TiIrRhAl [I-4m2] / DFT-r2SCAN / volume 14.1 Å³ per atom